Compound, Symmetry, System, Theory, Remark, Result
IrO2 (110) [P42/mnm] on a NdMg2 (100) [Fd-3m] substrate, -, -, r2SCAN+rVV10, -, work of separation 4.46 J m-2; shortest interatomic distance across the interface 1.95 Å; contact potential difference Φ(film) − Φ(substrate) 2.94 eV
a-Al0.5Ti0.5O1.07N0.46 deposited on GaN, -, -, dielectric-dependent PBE0, a learned potential made the glass, calculated insulator bandgap Eg 4.10 eV
Th (111) [Fm-3m] on top of AlGaN2 (010) [Pmc21] [wurtzite (10-10)], -, -, r2SCAN+rVV10 with HSE06 band edges, this method failed a lab check: a barrier's change between two metals on one substrate, Schottky barrier to the conduction band 1.49 eV; Schottky barrier to the valence band 2.90 eV
Y2Pa3C7, I4/mmm, -, DFT (r2SCAN), -, modulus of elasticity in shear 72 GPa; Young modulus 187 GPa
CdIn3GeN5, P21, -, "HSE06 with spin-orbit coupling where it matters, at 300 K", -, "m*_DOS,e (HSE06) 0.11 m_e"
NaI (100) [Fm-3m] on a Te (10-10) [P3121] substrate, -, -, r2SCAN+rVV10, -, work of separation 0.218 J m-2; shortest interatomic distance across the interface 3.41 Å; interface dipole (ID) -0.0520 eV
Zr3Al3C5 (0001) [P63/mmc] on a SrSnO3 (010) [Pnma] substrate, -, -, r2SCAN+rVV10, -, shortest interatomic distance across the interface 1.80 Å; interface dipole (ID) -0.392 eV
Sc5Fe2Bi, P4/mmm, -, DFT (r2SCAN), the magnetic order is undecided, largest atomic magnetic moment 0.76 Bohr magnetons; saturation magnetic polarisation Js 0.12 T; absolute value of the spin polarization at EF 44 %; ferromagnetic stabilization energy relative to the lowest competing magnetic order -6 meV per magnetic atom
LaRuGeF, P4/nmm, partner: MgO(001), DFT (r2SCAN), -, adhesion energy per unit area on MgO(001) from r2SCAN DFT 0.82 J m-2; r2SCAN ratio of work of adhesion on MgO(001) to work of cohesion 0.50
W(110) on Hf-ended SrHfO3(101) (orthorhombic perovskite structure), -, -, r2SCAN+rVV10, -, vertical distance across the interface 1.79 Å
F-43m CdSe(100) on Fdd2 Ba3P4(110), -, -, r2SCAN+rVV10, -, work of separation 1.14 J m-2; shortest interatomic distance across the interface 2.56 Å; interface dipole (ID) 2.67 eV
Ca4Sn3Ge, Pmm2, -, DFT-PBEsol, -, net magnetic moment μ 0.00 μ_B/atom
monolayer MoSe2 on In(101), -, -, r2SCAN+rVV10 with HSE06 band edges, "this method failed a lab check: a barrier's change between two contacts, against spectra", Schottky barrier to the conduction band 0.356 eV; Schottky barrier to the valence band 1.45 eV
"KCl (110) [Fm-3m] grown on CdZnTe2 (100) [P-4m2] [zincblende (110)], fit 4", -, -, r2SCAN+rVV10 with HSE06 band edges, -, ΔEv (film relative to the substrate) -3.65 eV; ΔEc (film relative to the substrate) 1.42 eV
ScCl3 (0001) [R-3] grown on MoSe2 (0001) [P63/mmc], -, -, r2SCAN+rVV10 with HSE06 band edges, -, ΔEv (film relative to the substrate) -3.58 eV; ΔEc (film relative to the substrate) 0.172 eV
Pt (110) [Fm-3m] on a BeTe (110) [F-43m] substrate, -, -, r2SCAN+rVV10, this method failed a lab check: work of separation, work of separation 2.20 J m-2
KBr (100) [Fm-3m] on a BaAu2O4 (112) [I41/a] substrate, -, -, r2SCAN+rVV10, -, shortest interatomic distance across the interface 2.47 Å
P4/mmm TiAlN2(001) [rock salt (100)] on I4/mcm Mo2B(211), -, -, r2SCAN+rVV10, -, work of separation 3.37 J m-2; shortest interatomic distance across the interface 2.15 Å; contact potential difference Φ(film) − Φ(substrate) -3.18 eV
Fm-3m LiI(110) on F-43m TiNiSn(110), -, -, r2SCAN+rVV10, -, work of separation 1.31 J m-2; shortest interatomic distance across the interface 2.60 Å; interface dipole (ID) -1.20 eV
Hf3Nb2Al3N, P63/mcm, -, DFT (r2SCAN), -, volume per atom 16.7 A^3/atom
Fe(110) on LaScO3(100) (orthorhombic perovskite structure), -, -, r2SCAN+rVV10 with HSE06 band edges, -, Schottky barrier to the conduction band 1.70 eV
amorphous Be2Ta2O7 on GaN, -, -, dielectric-dependent PBE0, a learned potential made the glass, calculated insulator bandgap Eg 6.20 eV
Zr (10-10) [P63/mmc] on an AlN (10-10) [P63mc] substrate, -, -, r2SCAN+rVV10, -, shortest interatomic distance across the interface 2.09 Å; interface dipole (ID) -0.344 eV
Ta (111) [Im-3m] on an InSe (0001) [P-6m2] substrate, -, -, r2SCAN+rVV10, -, shortest interatomic distance across the interface 2.55 Å; interface dipole (ID) -1.31 eV
SrO (100) [Fm-3m] on a SrMoO4 (001) [I41/a] substrate, -, -, r2SCAN+rVV10, -, work of separation 0.771 J m-2; shortest interatomic distance across the interface 2.49 Å; interface dipole (ID) -1.32 eV
GaAlTeO6, P42nm, -, DFT (r2SCAN), -, modulus of elasticity in shear 130 GPa; Young modulus 325 GPa
PdTe2 (0001) [P-3m1] on a WSe2 (0001) [P63/mmc] substrate, -, -, r2SCAN+rVV10, this method failed a lab check: work of separation, work of separation 0.311 J m-2
P63mc AlN(11-20) on R-3 MgTiO3(01-12), -, -, r2SCAN+rVV10 with HSE06 band edges, -, ΔEv (film relative to the substrate) 1.30 eV; ΔEc (film relative to the substrate) 1.68 eV
MnAs (10-10) [P63/mmc] on a NaCl (100) [Fm-3m] substrate, -, -, r2SCAN+rVV10, -, shortest interatomic distance across the interface 3.12 Å; interface dipole (ID) 0.316 eV
MgZnIn2N2S2, Pca21, carriers: electrons, hybrid DFT (HSE06), -, HSE06 electron effective mass along the lightest direction 0.17 m_e; largest principal electron effective mass (HSE06) 0.33 m_e; assured conduction-band density of states effective mass at the HSE06 level 0.21 m_e; n-type Fermi surface complexity factor Nv*K* from HSE06 1; assured Fermi surface complexity factor for electrons from HSE06 1; smallest HSE06 direct gap between the first and second conduction bands near the band edge 1.94 eV
MnSb (10-11) [P63/mmc] on a MgTe (10-10) [P63mc] substrate, -, -, r2SCAN+rVV10, -, shortest interatomic distance across the interface 2.64 Å; interface dipole (ID) -1.06 eV
TiSe2 (0001) [P-3m1] on a ZrB12 (111) [Fm-3m] substrate, -, -, r2SCAN+rVV10, -, work of separation 0.898 J m-2; shortest interatomic distance across the interface 2.05 Å; contact potential difference Φ(film) − Φ(substrate) 0.0930 eV